Simulation summary

| compound | case | functional | remark | result |
|---|---|---|---|---|
| parallel-plate capacitor of wurtzite-type Al0.67Sc0.33N(0001) with both Pt(111) plates grounded | 8 cation planes thick, ordered alloy with zigzag chains of the rarer cation, at -1% biaxial strain, fcc Pt strained to fit the film, abrupt single-domain model | r2SCAN+rVV10 | not checked against measurements | out-of-plane zero-field polarization of the structure in the film's middle (counted from the layered hexagonal structure) 114.6 μC/cm²; electric displacement field in the film's middle 115.7 μC/cm²; out-of-plane strain in the film's middle (relative to the bulk at the same in-plane lattice) 0.2 %; mean out-of-plane polar cation-anion offset in the bulk 0.54 Å |
| orthorhombic (Pca2_1) Hf0.5Zr0.5O2(001) ferroelectric capacitor with Mo(110) electrodes at zero bias | 8 cation planes thick, ordered alloy, bcc Mo strained to fit the film, abrupt single-domain model, polarization counted from cubic fluorite, with W in place of all the outermost cations and 1 O added for each outermost cation at its top interface, polarized toward the top interface | r2SCAN+rVV10 | not checked against measurements | out-of-plane zero-field polarization of the structure in the film's middle (counted from cubic fluorite) 54.0 μC/cm²; electric displacement field in the film's middle 53.3 μC/cm²; out-of-plane strain in the film's middle (relative to the bulk at the same in-plane lattice) -0.1 %; mean out-of-plane polar cation-anion offset in the bulk 0.29 Å |